Simulation summary

isotropic Eliashberg theory in r2SCAN gives Y₃C₂ in P3̄m1 a superconducting critical temperature T_c from the isotropic Eliashberg equations of 0.0 K.
isotropic Eliashberg theory in PBEsol predicts that PdBi₃ in Pnma has a superconducting critical temperature T_c from the isotropic Eliashberg equations of 3.1 K.
isotropic Eliashberg theory in r2SCAN gives Ga₃Al₄ in R3̄m (spin-orbit: if heavy) a superconducting critical temperature T_c from the isotropic Eliashberg equations of 3.4 K.
isotropic Eliashberg theory in r2SCAN gives Ga in C2/c (remark: relaxed again into space group Cmcm) a superconducting critical temperature T_c from the isotropic Eliashberg equations of 5.9 K. Experimentally, it has a superconducting temperature of 6.2 K (β, magnetic).
isotropic Eliashberg theory in PBEsol predicts that YZr2N3 in I4/mmm has a superconducting critical temperature T_c from the isotropic Eliashberg equations of 5.0 K.
Eliashberg theory (on r2SCAN's linear response, with PBEsol's spin-orbit correction) predicts that Ca₅Y₂Te₇ in I4/mmm (spin-orbit: if heavy) has a superconducting critical temperature T_c from the isotropic Eliashberg equations of 2.6 K, an anisotropic Eliashberg T_c (r2SCAN, with any spin-orbit correction) of 5.6 K, an electron-phonon coupling strength of 0.78, an ω_log (r2SCAN, with any SOC correction) of 6.8 meV, a Sommerfeld constant from r2SCAN with any spin-orbit coupling correction included of 11.17 mJ/(mol K²) and an intrinsic London penetration depth from r²SCAN, with any correction for spin-orbit coupling of 107 nm.
Eliashberg theory (on r2SCAN's linear response, with PBEsol's spin-orbit correction) gives BaRh₂Sb₂ in I4/mmm (spin-orbit: if heavy) a superconducting critical temperature T_c from the isotropic Eliashberg equations of 0.8 K, an anisotropic Eliashberg T_c (r2SCAN, with any spin-orbit correction) of 1.0 K, an electron-phonon coupling strength of 0.52, an ω_log (r2SCAN, with any SOC correction) of 9.1 meV, a Sommerfeld constant from r2SCAN with any spin-orbit coupling correction included of 12.21 mJ/(mol K²) and an intrinsic London penetration depth from r²SCAN, with any correction for spin-orbit coupling of 64 nm.
Eliashberg theory (on r2SCAN's linear response, with PBEsol's spin-orbit correction) predicts that Nb₆SnTe in Pm3̄ (spin-orbit: if heavy) has a superconducting critical temperature T_c from the isotropic Eliashberg equations of 0.0 K, an anisotropic Eliashberg T_c (r2SCAN, with any spin-orbit correction) of 0.0 K, an electron-phonon coupling strength of 0.34, an ω_log (r2SCAN, with any SOC correction) of 19.4 meV, a Sommerfeld constant from r2SCAN with any spin-orbit coupling correction included of 7.59 mJ/(mol K²) and a λ × mean-squared phonon energy from r2SCAN (SOC correction included, if any) of 154 meV².
isotropic Eliashberg theory in r2SCAN gives TiVC2 in R-3m (spin-orbit: if heavy) a superconducting critical temperature T_c from the isotropic Eliashberg equations of 4.8 K.
isotropic Eliashberg theory in PBEsol gives Mo₇Si in Pm3̄ a superconducting critical temperature T_c from the isotropic Eliashberg equations of 10.1 K.
isotropic Eliashberg theory in r2SCAN predicts that Sc₆S₅ in C2/m has a superconducting critical temperature T_c from the isotropic Eliashberg equations of 0.1 K.
isotropic Eliashberg theory in r2SCAN gives PdV₂Se₆ in C2/m a superconducting critical temperature T_c from the isotropic Eliashberg equations of 2.0 K.
isotropic Eliashberg theory in r2SCAN gives Y₂GaP in Cmcm a superconducting critical temperature T_c from the isotropic Eliashberg equations of 0.0 K.
isotropic Eliashberg theory in r2SCAN predicts that Sc₆O₅ in C2/m has a superconducting critical temperature T_c from the isotropic Eliashberg equations of 9.1 K.
isotropic Eliashberg theory in r2SCAN predicts that SrRh₂B₂ in Fddd (spin-orbit: if heavy) has a superconducting critical temperature T_c from the isotropic Eliashberg equations of 0.0 K.
isotropic Eliashberg theory in r2SCAN predicts that Nb4Mo2C5 in C2/m (spin-orbit: if heavy) has a superconducting critical temperature T_c from the isotropic Eliashberg equations of 12.4 K.
isotropic Eliashberg theory in r2SCAN predicts that Y2NbC2 in P-3m1 (spin-orbit: if heavy) has a superconducting critical temperature T_c from the isotropic Eliashberg equations of 0.3 K.
isotropic Eliashberg theory in r2SCAN predicts that LiInGa₂ in P4/mmm (spin-orbit: if heavy) has a superconducting critical temperature T_c from the isotropic Eliashberg equations of 5.0 K.
isotropic Eliashberg theory in r2SCAN gives Ti3S4 in P63/m (spin-orbit: if heavy) a superconducting critical temperature T_c from the isotropic Eliashberg equations of 0.0 K.
Eliashberg theory (on r2SCAN's linear response, with PBEsol's spin-orbit correction) gives NbTe3 in Cmcm (spin-orbit: if heavy) a superconducting critical temperature T_c from the isotropic Eliashberg equations of 0.6 K, an anisotropic Eliashberg T_c (r2SCAN, with any spin-orbit correction) of 0.7 K, an electron-phonon coupling strength of 0.48, an ω_log (r2SCAN, with any SOC correction) of 11.3 meV, a Sommerfeld constant from r2SCAN with any spin-orbit coupling correction included of 5.96 mJ/(mol K²) and an intrinsic London penetration depth from r²SCAN, with any correction for spin-orbit coupling of 85 nm.
Eliashberg theory (on r2SCAN's linear response, with PBEsol's spin-orbit correction) predicts that Pd₂Te₃ in P6₃/mmc (spin-orbit: if heavy) has a superconducting critical temperature T_c from the isotropic Eliashberg equations of 2.5 K, an anisotropic Eliashberg T_c (r2SCAN, with any spin-orbit correction) of 2.7 K, an electron-phonon coupling strength of 0.69, an ω_log (r2SCAN, with any SOC correction) of 9.1 meV, a Sommerfeld constant from r2SCAN with any spin-orbit coupling correction included of 10.64 mJ/(mol K²) and an intrinsic London penetration depth from r²SCAN, with any correction for spin-orbit coupling of 61 nm.
isotropic Eliashberg theory in r2SCAN gives niobium diboride in I4₁/amd (spin-orbit: if heavy) a superconducting critical temperature T_c from the isotropic Eliashberg equations of 9.3 K. Experiment gives NbB2 (P6/mmm) a superconducting temperature of 5.2 K (conflicting reports).
isotropic Eliashberg theory in PBEsol predicts that Ta₄N₅ in I4/m has a superconducting critical temperature T_c from the isotropic Eliashberg equations of 5.0 K.
isotropic Eliashberg theory in r2SCAN predicts that Tc₇C in R3̄ (spin-orbit: if heavy) has a superconducting critical temperature T_c from the isotropic Eliashberg equations of 21.7 K.